r²SCAN+rVV10 with independent particles and HSE06's gap, at long wavelengths run on ordered CsBr2.5Cl0.5 [P2_1/m, no. 11] finished: long-wave birefringence by independent particles = 0.617, long-wave refractive index by independent particles = 2.00
r²SCAN+rVV10 with independent particles and HSE06's gap, at long wavelengths run on SrInPO4 [Pnma] finished: long-wave birefringence by independent particles = 0.088, long-wave refractive index by independent particles = 1.99
r²SCAN with independent particles and HSE06's gap, at long wavelengths run on Ba3CaMoO7 [P2_1/m, no. 11] finished: long-wave birefringence by independent particles = 0.026, long-wave refractive index by independent particles = 2.10
r²SCAN+rVV10 with independent particles and HSE06's gap, at long wavelengths run on Ca4YO4N [I4/mmm, no. 139] finished: long-wave birefringence by independent particles = 0.109, long-wave refractive index by independent particles = 2.06